Simulation summary

## MgB2C2 in Cmce, neutral magnesium vacancy defect (Vac_Mg), Wyckoff position 8f (0, 0.22, 0.49), in the Mg-rich limit
r2SCAN results
energy of formation: 2.82 eV